Relaxed structures from a DFT study of these cases:
- an O vacancy with added 2 H near the interface of SiO2 on 4H-SiC(11-20)
- an O vacancy near the interface of SiO2 on 4H-SiC(11-20)

They can include metastable forms and reference structures, such as a clean host or a free molecule. Learned potentials proposed many of the starting structures, and made any amorphous part.

A periodic cell (C80H6O56Si106, charge +4), relaxed in r2SCAN:
248
Lattice="10.6618 0 0 0 10.0772 0 0.455 0.5969 26.1351" pbc="T T T"
C 8.103 2.126 0.505
Si 2.801 0.176 0.617
C 2.821 2.094 0.575
C 6.417 9.529 0.596
Si 8.116 0.224 0.694
Si 4.569 5.202 0.707
C 4.552 7.091 0.659
C 10.049 7.234 0.732
Si 6.343 7.635 0.65
Si 1.016 2.647 0.757
Si 6.326 2.733 0.75
C 0.93 4.542 0.767
C 6.332 4.604 0.804
Si 9.92 5.364 0.768
C 1.089 9.528 0.756
Si 1.178 7.681 0.875
Si 5.441 0.159 2.141
Si 9.015 2.74 2.116
Si 0.119 0.181 2.212
C 5.456 2.046 2.245
Si 3.694 2.68 2.169
C 3.678 4.561 2.231
C 7.264 7.116 2.217
Si 3.712 7.722 2.242
Si 9.04 7.78 2.219
C 3.669 9.626 2.193
C 9.007 9.666 2.217
C 0.112 2.064 2.252
C 9.02 4.629 2.257
Si 1.905 5.171 2.273
Si 7.243 5.232 2.292
C 1.977 7.04 2.366
Si 2.79 0.173 3.733
Si 8.116 0.2 3.737
C 2.784 2.064 3.733
C 8.124 2.093 3.71
Si 6.368 7.737 3.749
C 6.347 9.62 3.717
Si 1.003 2.686 3.775
Si 6.343 2.687 3.761
C 1.006 4.566 3.811
C 6.338 4.576 3.806
Si 4.568 5.205 3.765
Si 9.9 5.219 3.787
C 4.601 7.104 3.777
C 9.904 7.119 3.781
Si 1.023 7.725 3.807
C 1.017 9.614 3.762
Si 0.118 0.169 5.288
Si 5.449 0.168 5.262
C 0.114 2.059 5.319
C 5.449 2.06 5.307
Si 3.673 2.684 5.269
Si 9.004 2.695 5.267
C 3.672 4.573 5.316
C 9.003 4.58 5.326
Si 1.899 5.205 5.318
Si 7.23 5.21 5.315
C 1.907 7.099 5.348
C 7.238 7.105 5.313
Si 3.683 7.725 5.293
Si 9.008 7.736 5.298
C 3.675 9.613 5.293
C 8.999 9.626 5.296
Si 2.778 0.163 6.816
Si 8.109 0.17 6.817
C 2.776 2.057 6.831
C 8.108 2.063 6.833
Si 0.999 2.684 6.837
Si 6.334 2.683 6.826
Si 4.561 5.204 6.834
Si 9.893 5.208 6.838
Si 1.007 7.725 6.849
Si 6.338 7.726 6.826
C 6.333 9.612 6.834
C 1.004 4.571 6.87
C 6.333 4.571 6.866
C 4.565 7.096 6.851
C 9.894 7.103 6.858
C 1.002 9.612 6.851
Si 3.661 2.679 8.343
C 5.435 2.054 8.389
C 10.764 2.057 8.403
Si 8.992 2.682 8.357
C 3.665 4.565 8.399
C 8.997 4.57 8.394
Si 1.891 5.201 8.38
Si 7.228 5.205 8.368
C 1.895 7.095 8.407
C 7.226 7.096 8.395
Si 3.667 7.718 8.358
Si 9 7.725 8.369
C 3.663 9.604 8.387
C 8.991 9.611 8.385
Si 5.438 10.236 8.355
Si 10.767 10.241 8.366
C 2.751 2.041 9.902
C 8.094 2.052 9.927
Si 0.976 2.68 9.922
Si 6.327 2.671 9.896
C 1.002 4.564 9.947
C 6.326 4.561 9.942
Si 4.556 5.197 9.905
Si 9.891 5.2 9.897
C 4.564 7.084 9.923
C 9.89 7.092 9.936
Si 0.999 7.72 9.91
Si 6.336 7.722 9.9
C 0.985 9.609 9.94
C 6.321 9.605 9.932
Si 2.76 10.222 9.897
Si 8.1 10.234 9.899
Si 3.65 2.67 11.365
Si 8.97 2.671 11.441
Si 7.243 5.21 11.413
Si 3.657 7.7 11.408
Si 9.02 7.728 11.448
Si 5.416 10.223 11.443
C 5.409 2.043 11.472
C 10.738 2.064 11.517
C 3.664 4.546 11.494
C 8.997 4.562 11.465
Si 1.886 5.198 11.456
C 1.893 7.087 11.476
C 7.242 7.097 11.479
C 3.65 9.582 11.481
C 8.977 9.607 11.468
Si 10.752 10.243 11.456
C 2.674 1.985 12.914
Si 9.919 5.215 12.942
C 8.045 2.019 13.018
Si 6.317 2.658 12.964
C 6.324 4.534 13.041
C 1.03 4.599 13.05
Si 4.565 5.166 13.001
C 4.62 7.02 12.951
C 9.906 7.09 13.029
Si 1.022 7.735 12.991
Si 6.34 7.733 12.965
C 0.965 9.603 13.023
C 6.273 9.623 13.033
Si 2.731 10.184 12.992
Si 8.066 10.197 12.987
Si 0.94 2.705 13.053
Si 3.663 2.719 14.123
Si 7.376 5.276 14.304
Si 3.752 7.707 14.34
Si 8.941 2.675 14.468
C 9.019 4.569 14.509
C 2.021 7.2 14.549
C 3.709 9.527 14.539
C 8.943 9.517 14.494
Si 10.66 10.195 14.513
C 10.69 2.011 14.59
C 5.336 2.115 14.631
C 3.609 4.496 14.633
Si 1.873 5.32 14.575
C 7.184 7.079 14.588
Si 9.018 7.67 14.564
Si 5.447 10.23 14.614
H 8.484 9.922 15.403
O 5.749 3.002 15.731
O 0.923 5.047 15.854
O 9.666 6.896 15.894
O 3.067 9.41 15.884
O 0.538 9.482 15.884
O 6.202 9.483 15.885
O 8.452 2.284 15.991
O 0.341 2.415 15.984
Si 9.978 5.286 15.974
O 4.711 7.342 15.975
Si 1.707 8.388 15.994
Si 6.423 7.879 16.068
Si 4.356 3.797 16.194
H 4.211 7.936 16.595
H 3.429 2.761 16.696
Si 9.688 2.743 16.98
O 9.559 4.371 17.238
H 4.654 5.784 17.347
O 1.667 7.549 17.351
O 4.62 4.824 17.512
O 7.008 7.44 17.484
O 9.694 2 18.363
Si 1.799 7.818 18.963
O 3.404 8.11 19.043
Si 7.265 8.114 19.014
O 8.694 8.866 18.986
O 5.938 9.034 19.126
O 4.013 2.904 19.234
Si 4.708 4.316 19.263
O 0.707 8.939 19.343
O 6.279 4.312 19.411
O 3.862 10.498 19.533
Si 4.478 9.056 19.832
O 1.523 6.506 19.857
Si 9.395 2.091 19.962
O 3.881 5.457 19.952
Si 9.918 9.201 20.045
Si 3.359 1.756 20.221
O 1.771 1.978 20.202
O 7.847 2.419 20.235
O 7.269 7.04 20.186
O 9.789 0.65 20.511
O 10.264 3.231 20.684
Si 7.002 3.672 20.762
Si 2.535 5.738 20.871
Si 1.071 2.965 21.298
O 1.885 4.365 21.339
O 7.827 4.861 21.426
O 9.785 8.355 21.39
O 4.585 8.637 21.369
O 5.796 3.271 21.722
Si 7.239 6.345 21.672
O 3.771 1.798 21.76
O 3.059 6.631 22.095
O 5.698 6.381 22.169
Si 4.46 7.399 22.425
Si 5.03 2.209 22.685
O 1.059 2.304 22.768
O 8.164 7.019 22.785
Si 9.046 8.371 22.838
O 5.943 0.929 22.948
O 8.041 9.603 23.082
Si 7.231 0.666 23.911
O 8.086 2.048 23.9
O 4.472 7.96 23.916
O 4.54 2.91 24.026
O 10.051 3.77 24.007
O 10.194 8.304 23.964
Si 0.868 3.138 24.156
O 2.233 4.028 24.319
O 7.594 4.573 24.418
Si 8.656 3.32 24.733
Si 3.64 3.68 25.119
Si 3.976 8.382 25.392
Si 10.316 9 25.411
O 6.489 10.467 25.352
O 4.32 5.11 25.516
Si 7.77 5.802 25.497
O 7.453 7.427 25.459
O 0.975 9.978 25.533
O 3.884 10.019 25.482
O 9.147 10.124 25.505
O 0.758 2.462 25.625
H 6.008 2.881 25.727
O 9.38 5.646 25.667
O 2.487 7.764 25.691
H 1.914 5.538 26.033

A periodic cell (C80H6O56Si106, charge +4), relaxed in r2SCAN:
248
Lattice="10.6618 0 0 0 10.0772 0 0.455 0.5969 26.1351" pbc="T T T"
C 8.1 2.118 0.51
Si 2.8 0.17 0.619
C 2.821 2.088 0.578
C 6.415 9.521 0.606
Si 8.114 0.217 0.702
Si 4.566 5.195 0.707
C 4.549 7.085 0.654
C 10.049 7.227 0.741
Si 6.341 7.627 0.653
Si 1.016 2.642 0.762
Si 6.324 2.726 0.756
C 0.93 4.537 0.771
C 6.33 4.597 0.807
Si 9.919 5.357 0.773
C 1.088 9.523 0.762
Si 1.177 7.676 0.881
Si 5.439 0.154 2.149
Si 9.015 2.735 2.121
Si 0.119 0.178 2.219
Si 3.693 2.675 2.174
C 3.678 4.557 2.234
C 7.262 7.11 2.22
Si 3.711 7.718 2.243
Si 9.038 7.775 2.226
C 3.668 9.621 2.196
C 9.007 9.662 2.223
C 5.455 2.041 2.251
C 0.112 2.061 2.257
C 9.019 4.624 2.261
Si 1.905 5.167 2.277
Si 7.242 5.226 2.296
C 1.977 7.036 2.371
Si 2.789 0.17 3.737
Si 8.115 0.198 3.744
C 2.784 2.062 3.739
C 8.123 2.09 3.716
C 6.346 9.617 3.724
Si 1.002 2.683 3.781
Si 6.342 2.684 3.767
C 1.005 4.564 3.815
C 6.337 4.573 3.811
Si 4.567 5.202 3.769
Si 9.899 5.215 3.792
C 4.6 7.101 3.779
C 9.903 7.116 3.787
Si 1.023 7.722 3.812
Si 6.366 7.734 3.753
C 1.016 9.611 3.767
Si 0.117 0.168 5.294
Si 5.448 0.167 5.268
C 0.114 2.058 5.325
C 5.449 2.059 5.313
Si 3.672 2.683 5.278
Si 9.004 2.693 5.273
C 3.672 4.573 5.319
C 9.003 4.579 5.331
Si 1.898 5.204 5.323
Si 7.229 5.209 5.319
C 7.237 7.104 5.317
Si 3.682 7.724 5.296
Si 9.007 7.735 5.304
C 3.674 9.612 5.298
C 8.998 9.624 5.302
C 1.906 7.098 5.353
Si 2.778 0.165 6.822
Si 8.108 0.17 6.823
C 2.777 2.059 6.842
C 8.108 2.063 6.839
Si 1 2.684 6.844
Si 6.333 2.683 6.833
Si 4.559 5.204 6.838
Si 9.892 5.208 6.843
Si 6.337 7.727 6.829
C 6.333 9.613 6.839
C 1.003 4.571 6.874
C 6.332 4.572 6.87
C 4.564 7.097 6.855
C 9.893 7.103 6.865
Si 1.007 7.726 6.854
C 1.002 9.613 6.857
C 5.435 2.057 8.396
C 10.766 2.06 8.411
Si 3.661 2.681 8.361
Si 8.993 2.684 8.364
C 3.664 4.568 8.401
C 8.996 4.572 8.399
Si 1.89 5.203 8.384
Si 7.226 5.207 8.372
C 1.894 7.098 8.412
C 7.225 7.098 8.397
Si 3.666 7.722 8.362
Si 8.999 7.727 8.375
C 3.662 9.608 8.392
C 8.991 9.613 8.391
Si 5.437 10.24 8.36
Si 10.767 10.245 8.373
C 2.757 2.049 9.93
C 8.094 2.056 9.934
Si 0.983 2.683 9.931
Si 6.322 2.673 9.907
C 6.323 4.564 9.943
Si 4.551 5.198 9.91
Si 9.892 5.202 9.9
C 4.562 7.089 9.926
C 9.891 7.095 9.945
Si 0.999 7.725 9.916
Si 6.333 7.727 9.899
C 0.985 9.614 9.946
C 6.32 9.609 9.938
Si 2.759 10.233 9.904
Si 8.099 10.238 9.903
C 1 4.568 9.951
Si 3.646 2.676 11.417
Si 8.976 2.674 11.446
Si 7.241 5.212 11.412
Si 3.654 7.713 11.407
Si 5.412 10.236 11.445
C 5.409 2.05 11.481
C 10.745 2.07 11.523
C 3.66 4.555 11.489
C 8.997 4.567 11.468
Si 1.888 5.201 11.458
C 1.89 7.093 11.482
C 7.245 7.1 11.478
Si 9.019 7.734 11.454
C 3.646 9.594 11.483
C 8.979 9.611 11.474
Si 10.755 10.25 11.462
Si 9.923 5.214 12.942
C 4.617 7.035 12.942
Si 6.328 7.746 12.942
C 2.685 2.001 12.976
C 8.052 2.027 13.012
Si 6.315 2.658 12.976
C 6.314 4.54 13.031
Si 4.548 5.174 12.999
Si 1.027 7.746 12.998
C 0.965 9.609 13.034
C 6.273 9.628 13.035
Si 2.732 10.202 12.998
Si 8.062 10.209 12.984
Si 0.95 2.707 13.062
C 1.03 4.605 13.055
C 9.911 7.089 13.054
Si 3.6 2.663 14.326
Si 7.364 5.273 14.283
Si 3.745 7.721 14.327
Si 8.937 2.671 14.468
C 9.009 4.57 14.507
C 3.714 9.535 14.548
C 8.936 9.526 14.498
Si 10.658 10.199 14.521
C 10.685 2.017 14.595
C 5.375 2.119 14.586
C 3.627 4.538 14.572
Si 1.887 5.337 14.569
C 7.178 7.084 14.569
C 2.024 7.218 14.559
Si 8.999 7.683 14.556
Si 5.446 10.253 14.61
H 8.474 9.938 15.404
O 5.738 2.983 15.724
O 0.901 5.097 15.839
O 0.506 9.465 15.896
O 3.038 9.469 15.865
O 6.196 9.483 15.899
O 8.451 2.281 15.996
O 0.341 2.435 15.988
H 3.398 2.576 16.027
Si 9.959 5.268 15.968
O 9.519 6.881 15.981
O 4.764 7.262 15.972
Si 6.365 7.886 15.99
Si 1.723 8.418 16
Si 4.428 3.928 16.117
H 4.233 7.369 16.791
Si 9.687 2.736 16.985
H 8.152 7.155 17.117
O 9.546 4.369 17.244
O 1.645 7.56 17.346
O 7.245 7.47 17.409
O 4.488 4.714 17.475
O 9.713 1.988 18.366
Si 1.768 7.777 18.965
O 5.877 8.902 18.971
O 8.691 8.907 19.029
Si 4.645 4.296 19.091
O 3.364 8.077 19.058
Si 7.283 8.162 19.125
O 3.986 2.857 19.237
O 6.221 4.285 19.361
O 0.695 8.917 19.362
O 3.897 10.466 19.556
O 1.494 6.46 19.845
Si 4.455 9.004 19.81
O 3.87 5.405 19.917
Si 9.393 2.106 19.962
Si 9.942 9.223 20.097
Si 3.364 1.733 20.231
O 1.766 1.921 20.228
O 7.837 2.421 20.186
O 7.273 7.056 20.235
O 9.788 0.668 20.54
O 10.274 3.233 20.684
Si 6.945 3.657 20.697
Si 2.55 5.694 20.834
Si 1.078 2.939 21.304
O 1.895 4.335 21.344
O 4.682 8.578 21.328
O 7.803 4.832 21.368
O 9.772 8.354 21.415
O 5.806 3.234 21.721
Si 7.237 6.294 21.711
O 3.767 1.762 21.776
O 3.065 6.627 22.041
O 5.705 6.338 22.212
Si 4.465 7.368 22.414
Si 5.029 2.191 22.685
O 1.048 2.287 22.778
O 8.188 6.969 22.799
Si 9.037 8.344 22.869
O 5.938 0.908 22.96
O 8.016 9.563 23.102
Si 7.223 0.649 23.924
O 8.088 2.025 23.908
O 4.443 7.96 23.894
O 4.543 2.903 24.025
O 10.047 3.759 24.012
O 10.194 8.29 23.981
Si 0.864 3.128 24.161
O 2.231 4.016 24.32
O 7.594 4.562 24.42
Si 8.653 3.304 24.736
Si 3.641 3.67 25.118
Si 3.969 8.375 25.384
Si 10.314 8.994 25.425
O 6.482 10.459 25.365
O 4.319 5.102 25.516
Si 7.77 5.791 25.502
O 7.452 7.417 25.46
O 0.969 9.975 25.54
O 3.878 10.011 25.48
O 9.141 10.113 25.511
O 0.754 2.457 25.632
H 6.007 2.875 25.732
O 9.381 5.641 25.67
O 2.481 7.758 25.692
H 1.913 5.532 26.036

A periodic cell (C80H6O56Si106, charge +4), relaxed in r2SCAN:
248
Lattice="10.6618 0 0 0 10.0772 0 0.455 0.5969 26.1351" pbc="T T T"
C 8.099 2.12 0.512
Si 2.799 0.171 0.62
C 2.817 2.09 0.587
C 6.414 9.525 0.61
Si 8.113 0.219 0.703
Si 4.567 5.198 0.71
C 4.549 7.087 0.656
C 10.047 7.229 0.74
Si 6.34 7.63 0.656
Si 1.014 2.644 0.769
Si 6.324 2.729 0.758
C 0.929 4.538 0.775
C 6.331 4.6 0.809
Si 9.918 5.359 0.773
C 1.086 9.523 0.76
Si 1.174 7.677 0.882
Si 9.015 2.736 2.123
Si 0.119 0.179 2.219
Si 5.44 0.157 2.151
Si 3.693 2.677 2.178
C 3.679 4.559 2.236
C 7.264 7.113 2.221
Si 3.712 7.72 2.243
Si 9.039 7.777 2.226
C 3.669 9.623 2.196
C 9.008 9.664 2.223
C 5.456 2.043 2.254
C 0.112 2.062 2.263
C 9.021 4.626 2.262
Si 1.907 5.169 2.279
Si 7.243 5.229 2.297
C 1.978 7.038 2.371
Si 2.792 0.172 3.738
Si 8.119 0.199 3.744
C 2.787 2.064 3.743
C 8.126 2.091 3.718
C 6.349 9.619 3.724
Si 1.006 2.685 3.784
Si 6.345 2.686 3.768
C 1.009 4.565 3.817
C 6.34 4.575 3.811
Si 4.571 5.204 3.769
Si 9.903 5.217 3.792
C 4.604 7.103 3.778
C 9.907 7.118 3.786
Si 1.027 7.724 3.813
Si 6.37 7.736 3.753
C 1.02 9.613 3.767
Si 0.123 0.17 5.295
Si 5.454 0.168 5.268
C 0.119 2.06 5.329
C 5.454 2.06 5.315
Si 3.677 2.685 5.28
Si 9.01 2.695 5.274
C 3.678 4.574 5.32
C 9.009 4.581 5.331
Si 1.905 5.206 5.323
Si 7.235 5.211 5.318
C 7.243 7.106 5.314
Si 3.688 7.726 5.295
Si 9.013 7.737 5.303
C 3.68 9.614 5.297
C 9.005 9.626 5.301
C 1.912 7.1 5.352
Si 2.786 0.166 6.822
Si 8.116 0.171 6.822
C 2.784 2.06 6.845
C 8.116 2.065 6.839
Si 1.009 2.686 6.846
Si 6.34 2.685 6.832
Si 4.568 5.206 6.837
Si 9.901 5.21 6.841
Si 6.345 7.728 6.826
C 6.341 9.614 6.837
C 1.011 4.573 6.875
C 6.34 4.573 6.869
C 4.573 7.099 6.851
C 9.902 7.105 6.862
Si 1.016 7.728 6.854
C 1.01 9.615 6.857
C 5.445 2.058 8.395
C 10.776 2.061 8.415
Si 3.671 2.683 8.362
Si 9.004 2.686 8.36
C 3.675 4.569 8.4
C 9.007 4.574 8.398
Si 1.903 5.206 8.384
Si 7.238 5.209 8.368
C 1.905 7.099 8.411
C 7.237 7.1 8.392
Si 3.679 7.723 8.361
Si 9.011 7.728 8.372
C 3.672 9.61 8.389
C 9.002 9.614 8.388
Si 5.446 10.24 8.358
Si 10.778 10.245 8.374
C 2.769 2.049 9.933
C 8.106 2.056 9.931
Si 0.999 2.686 9.932
Si 6.333 2.675 9.903
C 6.337 4.565 9.94
Si 4.563 5.202 9.907
Si 9.909 5.207 9.895
C 4.574 7.092 9.919
C 9.906 7.097 9.941
Si 1.016 7.726 9.919
Si 6.345 7.726 9.893
C 0.998 9.615 9.946
C 6.333 9.61 9.932
Si 2.774 10.232 9.904
Si 8.112 10.236 9.9
C 1.015 4.57 9.953
Si 3.658 2.678 11.418
Si 8.998 2.679 11.428
Si 7.259 5.218 11.402
Si 3.677 7.71 11.417
Si 5.423 10.231 11.44
C 5.42 2.048 11.477
C 10.762 2.07 11.534
C 3.676 4.555 11.488
C 9.017 4.569 11.466
Si 1.908 5.207 11.458
C 1.907 7.095 11.482
C 7.264 7.101 11.467
Si 9.038 7.734 11.451
C 3.66 9.595 11.474
C 8.996 9.612 11.47
Si 10.774 10.245 11.466
Si 9.955 5.227 12.93
C 4.623 7.047 12.93
Si 6.338 7.739 12.934
C 2.703 1.993 12.994
C 8.062 2.025 12.999
Si 6.325 2.663 12.962
C 6.332 4.54 13.023
Si 4.568 5.194 12.99
C 9.937 7.094 13.049
Si 1.067 7.741 13.017
C 0.983 9.61 13.035
C 6.289 9.626 13.022
Si 2.759 10.184 13.002
Si 8.074 10.197 12.977
Si 0.978 2.711 13.066
C 1.055 4.606 13.065
Si 3.637 2.664 14.325
Si 7.379 5.309 14.254
Si 8.978 2.715 14.379
Si 3.839 7.677 14.432
C 9.022 4.575 14.508
Si 9.011 7.687 14.546
C 3.722 9.529 14.528
C 8.951 9.531 14.49
Si 10.678 10.171 14.527
C 10.665 2.005 14.618
C 5.412 2.103 14.577
C 3.664 4.528 14.57
Si 1.924 5.351 14.583
C 7.217 7.096 14.552
C 2.059 7.215 14.566
Si 5.451 10.221 14.601
H 8.474 9.904 15.402
O 5.812 2.969 15.735
O 0.918 5.055 15.84
O 4.754 7.249 15.801
O 3.023 9.524 15.83
O 0.517 9.441 15.897
O 6.217 9.47 15.88
O 8.416 2.313 16.024
O 0.292 2.408 16.027
Si 9.988 5.297 15.951
O 9.55 6.888 15.965
Si 6.254 7.84 15.956
Si 1.769 8.413 16.012
H 3.474 2.587 16.058
Si 4.468 3.935 16.117
H 7.475 2.546 16.238
Si 9.753 2.796 17.068
H 8.058 7.14 17.121
O 9.546 4.403 17.245
O 7.155 7.435 17.403
O 1.628 7.568 17.36
O 4.534 4.698 17.478
O 9.641 2.011 18.404
Si 1.707 7.772 18.976
O 5.813 8.883 18.978
O 8.608 8.901 19.023
Si 4.628 4.317 19.099
Si 7.208 8.13 19.103
O 3.259 8.122 19.192
O 3.947 2.89 19.255
O 0.6 8.891 19.344
O 6.205 4.275 19.382
O 3.925 10.505 19.567
O 1.432 6.434 19.836
Si 4.415 9.018 19.84
O 3.846 5.436 19.904
Si 9.352 2.094 20.028
Si 9.862 9.193 20.089
Si 3.348 1.748 20.241
O 1.744 1.917 20.232
O 7.8 2.416 20.233
O 7.236 7.034 20.227
O 9.738 0.642 20.546
O 10.254 3.218 20.715
Si 6.912 3.663 20.733
Si 2.52 5.708 20.82
Si 1.074 2.938 21.316
O 1.889 4.334 21.338
O 7.78 4.833 21.392
O 9.709 8.331 21.411
O 4.683 8.606 21.36
O 5.767 3.249 21.748
Si 7.199 6.297 21.714
O 3.733 1.775 21.792
O 3.031 6.648 22.026
O 5.663 6.327 22.203
Si 4.437 7.375 22.412
Si 4.999 2.191 22.702
O 1.046 2.287 22.789
O 8.134 6.975 22.816
Si 9 8.339 22.877
O 5.918 0.914 22.965
O 7.996 9.571 23.109
Si 7.205 0.657 23.927
O 8.075 2.03 23.907
O 4.429 7.945 23.901
O 4.527 2.892 24.049
O 10.041 3.756 24.015
O 10.17 8.288 23.977
Si 0.859 3.13 24.171
O 2.223 4.023 24.329
O 7.59 4.565 24.423
Si 8.646 3.305 24.738
Si 3.63 3.675 25.131
Si 3.964 8.373 25.387
Si 10.309 8.994 25.421
O 6.474 10.466 25.372
O 4.315 5.105 25.521
Si 7.769 5.795 25.503
O 7.453 7.421 25.464
O 0.967 9.973 25.537
O 3.875 10.01 25.481
O 9.14 10.116 25.512
O 0.75 2.459 25.64
H 6.006 2.877 25.736
O 9.38 5.641 25.67
O 2.477 7.756 25.697
H 1.913 5.533 26.04

A periodic cell (C80H6O56Si106, charge +4), relaxed in r2SCAN:
248
Lattice="10.6618 0 0 0 10.0772 0 0.455 0.5969 26.1351" pbc="T T T"
C 8.098 2.12 0.51
Si 2.796 0.167 0.617
C 2.81 2.087 0.593
Si 6.338 7.63 0.649
C 6.413 9.526 0.599
Si 8.113 0.219 0.696
Si 4.567 5.194 0.706
C 4.548 7.084 0.655
C 10.043 7.228 0.735
Si 1.01 2.644 0.773
Si 6.323 2.73 0.755
C 0.928 4.538 0.775
C 6.331 4.601 0.807
Si 9.917 5.359 0.771
C 1.082 9.522 0.754
Si 1.17 7.676 0.88
Si 5.44 0.158 2.144
Si 9.014 2.738 2.121
Si 0.118 0.179 2.215
Si 3.692 2.678 2.179
C 3.679 4.56 2.235
C 7.263 7.115 2.216
Si 3.713 7.72 2.24
Si 9.038 7.778 2.221
C 3.669 9.623 2.193
C 9.007 9.665 2.219
C 5.456 2.045 2.251
C 0.11 2.062 2.265
C 9.02 4.628 2.261
Si 1.907 5.171 2.277
Si 7.244 5.231 2.294
C 1.977 7.04 2.369
Si 2.794 0.174 3.735
Si 8.12 0.202 3.74
C 2.788 2.066 3.744
C 8.127 2.094 3.717
Si 6.371 7.739 3.749
C 6.351 9.622 3.72
Si 1.007 2.688 3.784
Si 6.346 2.689 3.766
C 1.01 4.568 3.817
C 6.342 4.578 3.81
Si 4.572 5.207 3.767
Si 9.905 5.22 3.789
C 4.605 7.105 3.775
C 9.908 7.121 3.782
Si 1.028 7.727 3.81
C 1.021 9.615 3.764
Si 0.127 0.174 5.292
Si 5.457 0.172 5.265
C 0.123 2.064 5.33
C 5.458 2.064 5.314
Si 3.681 2.689 5.279
Si 9.013 2.699 5.272
C 3.681 4.578 5.319
C 9.012 4.585 5.33
Si 1.908 5.21 5.322
Si 7.239 5.216 5.316
C 1.915 7.104 5.349
C 7.246 7.11 5.311
Si 3.691 7.73 5.293
Si 9.016 7.741 5.298
C 3.683 9.618 5.295
C 9.008 9.63 5.298
Si 2.792 0.171 6.82
Si 8.121 0.177 6.819
C 2.79 2.065 6.846
C 8.121 2.07 6.839
Si 1.014 2.692 6.846
Si 6.346 2.69 6.831
Si 4.573 5.212 6.835
Si 9.907 5.216 6.839
C 4.578 7.104 6.848
Si 6.35 7.733 6.824
C 6.346 9.62 6.834
C 1.017 4.578 6.876
C 6.346 4.578 6.869
C 9.907 7.11 6.858
Si 1.021 7.733 6.851
C 1.015 9.62 6.855
C 5.453 2.064 8.395
C 10.783 2.068 8.417
Si 3.678 2.689 8.361
Si 9.011 2.693 8.358
C 3.683 4.575 8.4
C 9.015 4.58 8.399
Si 1.911 5.213 8.382
Si 7.245 5.217 8.368
C 1.912 7.106 8.408
C 7.244 7.107 8.389
Si 3.686 7.729 8.358
Si 9.017 7.735 8.367
C 3.679 9.617 8.386
C 9.009 9.621 8.385
Si 5.454 10.247 8.355
Si 10.785 10.251 8.372
C 2.778 2.057 9.935
C 8.114 2.064 9.929
Si 1.01 2.694 9.931
Si 6.341 2.683 9.902
C 6.347 4.573 9.943
Si 4.573 5.211 9.906
Si 9.919 5.217 9.893
C 4.582 7.099 9.915
C 9.915 7.106 9.934
Si 1.025 7.734 9.916
Si 6.354 7.734 9.893
C 1.008 9.623 9.944
C 6.342 9.618 9.929
Si 2.784 10.239 9.902
Si 8.12 10.244 9.897
C 1.025 4.578 9.955
Si 3.67 2.687 11.418
Si 9.01 2.688 11.422
Si 7.269 5.23 11.405
Si 3.691 7.718 11.416
Si 9.046 7.743 11.443
Si 5.435 10.237 11.44
C 5.431 2.057 11.478
C 10.773 2.079 11.539
C 3.69 4.563 11.491
C 9.028 4.577 11.471
Si 1.924 5.219 11.457
C 1.918 7.105 11.479
C 7.273 7.111 11.466
C 3.67 9.604 11.47
C 9.007 9.623 11.465
Si 10.784 10.252 11.464
Si 9.972 5.249 12.92
C 4.637 7.056 12.923
Si 6.357 7.745 12.949
C 2.716 2.002 12.998
C 8.071 2.037 12.992
Si 6.335 2.674 12.961
C 6.355 4.55 13.033
Si 4.589 5.207 12.989
C 9.941 7.111 13.035
Si 1.076 7.748 13.014
C 0.995 9.619 13.034
C 6.304 9.633 13.017
Si 2.773 10.19 12.999
Si 8.084 10.205 12.971
Si 0.996 2.723 13.065
C 1.07 4.618 13.072
Si 3.66 2.665 14.328
Si 7.385 5.342 14.272
Si 8.988 2.731 14.355
Si 3.863 7.685 14.433
C 9.037 4.583 14.533
Si 9.013 7.708 14.543
C 3.733 9.538 14.515
C 8.963 9.55 14.486
Si 10.691 10.171 14.524
C 10.663 2.008 14.616
C 5.433 2.1 14.573
C 3.691 4.53 14.572
Si 1.963 5.359 14.584
C 7.23 7.114 14.569
C 2.071 7.221 14.564
Si 5.47 10.209 14.605
H 8.471 9.903 15.399
O 5.841 2.966 15.738
O 4.761 7.255 15.776
O 3.033 9.545 15.815
O 0.958 5.012 15.855
Si 10.055 5.372 15.861
O 9.696 6.934 15.889
O 0.538 9.466 15.901
O 6.223 9.474 15.874
O 8.378 2.367 16.027
Si 1.789 8.429 16.007
O 10.92 2.414 16.053
H 3.499 2.588 16.056
Si 4.496 3.94 16.12
Si 6.276 7.828 16.06
H 7.404 2.574 16.202
Si 9.695 2.692 17.059
O 9.589 4.438 17.285
O 1.669 7.58 17.352
O 4.549 4.683 17.491
O 6.98 7.431 17.453
H 9.71 4.776 18.195
O 9.511 2.096 18.458
Si 1.77 7.763 18.971
Si 7.196 8.093 18.975
O 8.636 8.856 18.983
Si 4.644 4.266 19.104
O 5.885 9.022 19.126
O 3.958 2.835 19.221
O 3.339 8.04 19.196
O 6.221 4.187 19.386
O 0.647 8.861 19.357
O 3.778 10.448 19.538
O 1.462 6.391 19.78
O 3.861 5.357 19.94
Si 4.434 9.029 19.858
Si 9.865 9.141 20.046
Si 9.304 2.057 20.118
Si 3.315 1.725 20.218
O 1.719 1.965 20.215
O 7.243 7.015 20.153
O 7.766 2.357 20.389
O 9.775 0.605 20.507
O 10.223 3.214 20.729
Si 6.883 3.65 20.793
Si 2.528 5.694 20.817
Si 1.057 2.95 21.329
O 1.84 4.357 21.363
O 7.76 4.845 21.384
O 9.728 8.316 21.398
O 4.611 8.667 21.408
Si 7.183 6.335 21.645
O 3.728 1.752 21.763
O 5.713 3.294 21.798
O 3.018 6.653 22.011
O 5.648 6.363 22.145
Si 4.419 7.393 22.404
Si 4.969 2.176 22.704
O 1.038 2.283 22.793
O 8.104 6.995 22.776
Si 8.996 8.34 22.852
O 5.921 0.921 22.95
O 8.014 9.59 23.089
Si 7.207 0.66 23.913
O 8.074 2.036 23.901
O 4.425 7.914 23.912
O 10.038 3.758 24.013
O 10.154 8.278 23.97
O 4.48 2.837 24.064
Si 0.854 3.131 24.176
O 2.214 4.026 24.334
O 7.587 4.566 24.421
Si 8.642 3.308 24.737
Si 3.619 3.667 25.138
Si 3.961 8.365 25.387
Si 10.305 8.989 25.41
O 6.477 10.465 25.359
O 4.319 5.09 25.519
Si 7.767 5.796 25.498
O 7.452 7.422 25.459
O 0.966 9.967 25.529
O 3.873 10.003 25.48
O 9.142 10.118 25.507
O 0.745 2.458 25.644
H 6.004 2.88 25.731
O 9.378 5.64 25.669
O 2.474 7.75 25.698
H 1.911 5.531 26.039
